[r2SCAN+rVV10] Sn(100) coating on Pt2Si(101): interlayer distance at the interface = 2.15 angstrom
[r2SCAN with HSE06 band edges] NbCrN on AlAs(001) (remark: this method failed its lab check): barrier height Φ_Bn = 0.89 eV, barrier height Φ_Bp = 1.10 eV
[r2SCAN+rVV10] 1L ZrS2 on a VTe2 electrode: unrelaxed interfacial cleavage energy = 0.289 J/m^2, equilibrium interlayer distance d_eq = 3.37 angstrom, contact work function = 4.828 eV, VL shift on addition of the two-dimensional layer = 0.505 eV
[r2SCAN+rVV10] Pnma BiF3(101) on P63/mmc SrIn2P2(0001): ideal work of separation = 0.92 J/m^2, closest atomic contact across the interface = 2.10 angstrom, interfacial dipole shift = 0.48 eV
[r2SCAN with HSE06 band edges] crystalline TaWN2 on amorphous HfSiO4 (remark: a learned potential made the glass; doubtful): barrier height Φ_Bp = 3.996 eV
[r2SCAN+rVV10] tetragonal YSi2(001) on cubic ScNiBi(100) (remark: this method failed a lab check: work of separation): ideal work of separation = 2.14 J/m^2
[r2SCAN+rVV10] tetragonal Cu2ZnGeS4(001) on tetragonal HfO2(001): ideal work of separation = 0.91 J/m^2, closest atomic contact across the interface = 2.08 angstrom, interfacial dipole shift = -0.15 eV
[r2SCAN with HSE06 band edges] a-Al2O3/crystalline Ta3MoN4 interface, with 4.5 interfacial O atoms per nm² (remark: a learned potential made the glass; doubtful): barrier height Φ_Bp = 3.423 eV
[r2SCAN+rVV10 with HSE06 band edges] hexagonal CdS(0001)A covered by trigonal Ge2As2Te5(0001): VBM of Ge2As2Te5 relative to CdS = 0.76 eV, CBM of Ge2As2Te5 relative to CdS = -0.98 eV
[r2SCAN+rVV10] P4/nmm LaOCl(001) on P63/mmc Co(10-10) (remark: this method missed its lab check): high-frequency relative permittivity ε_∞ of the film normal to the interface = 3.95
[r2SCAN+rVV10 with HSE06 band edges] F-43m CdTe(110) on R-3m KLaTe2(10-14): VBM of CdTe relative to KLaTe2 = 0.31 eV, CBM of CdTe relative to KLaTe2 = -0.36 eV
[r2SCAN+rVV10 with HSE06 band edges] P63/mmc V2AlC(0001) on Aea2 Si2CN4(100) (remark: this method failed a lab check: a barrier's change between two metals on one substrate): barrier height Φ_Bn = 2.64 eV, barrier height Φ_Bp = 3.13 eV
[r2SCAN+rVV10] tetragonal BaHI(001) on tetragonal LaOF(001): ideal work of separation = 0.57 J/m^2, closest atomic contact across the interface = 2.67 angstrom, interfacial dipole shift = 0.11 eV
[dielectric-dependent PBE0] a-Zn0.9Hf0.1O1.1/Ge insulator-semiconductor interface (remark: a learned potential made the glass; this method failed its lab check): theoretical insulator bandgap E_g = 3.379 eV
[a dielectric-dependent hybrid + spin-orbit coupling] LaAlO3/SrTiO3 heterojunction, pseudomorphic on LSAT(001): VBM of LaAlO3 relative to SrTiO3 = -0.178 eV, theoretical band gap E_g of LaAlO3 = 5.449 eV, theoretical band gap E_g of SrTiO3 = 3.533 eV [observed: the interface of SrTiO3 with LaAlO3: valence band offset = 0.35 eV (SrTiO3's edge is the higher, LaAlO3 film grown by molecular beam epitaxy on SrTiO3, core-level photoemission)]
[r2SCAN meta-GGA] a-ZrO2/crystalline TiV interface, with 2 interfacial O atoms per nm² (remark: a learned potential made the glass): vacuum work function of the electrode cleaved from the insulator = 4.079 eV, work of separation with slabs frozen at the interface geometry = 4.173 J/m^2
[r2SCAN+rVV10 with HSE06 band edges] Immm CsS(011) on Pnma Ca2SiO4(010): VBM of CsS relative to Ca2SiO4 = 2.03 eV, CBM of CsS relative to Ca2SiO4 = -1.19 eV
[r2SCAN+rVV10] W(100) [Im-3m] on monoclinic B4C(010): closest atomic contact across the interface = 2.12 angstrom, interfacial dipole shift = -0.14 eV
[r2SCAN+rVV10] cubic PrMg2(100) on cubic PbS(100): closest atomic contact across the interface = 2.44 angstrom
[HSE06 + spin-orbit coupling] InP/ZnxMg1−xSe (x = 0.4375) heterojunction, pseudomorphic on InP(110) (remark: this method failed a lab check: barrier for electrons): CBM of Zn0.4375Mg0.5625Se relative to InP = 0.470 eV
[r2SCAN+rVV10] rhombohedral Ga2O3(01-12) on orthorhombic ZnGeN2(010): ideal work of separation = 3.05 J/m^2, closest atomic contact across the interface = 1.83 angstrom, interfacial dipole shift = -0.37 eV
[r2SCAN meta-GGA] NbSi2 deposited on AlGaAs2(110): interfacial energy γ = 1.39 J/m^2
[HSE06 hybrid DFT] Si(001)/CoSi2(001) heterointerface having a half plane of Co atoms, with S atoms occupying Si sites, impurity sheet density 1.69×10¹⁴ cm⁻² (remark: another sort of site lies lower; the contact is strongly strained; a lone dopant may differ; an idealized interface; the same calculation in r2SCAN failed its lab check): segregation energy relative to bulk silicon = -1.77 eV, impurity segregation energy (interface minus bulk CoSi2) = -0.94 eV, site energy inside CoSi2 with respect to that inside Si = -0.83 eV
[r2SCAN+rVV10] hexagonal Pd2Ge(10-10) on cubic HfN(100): ideal work of separation = 2.70 J/m^2, closest atomic contact across the interface = 2.19 angstrom, work function difference (Pd2Ge minus HfN) = 2.56 eV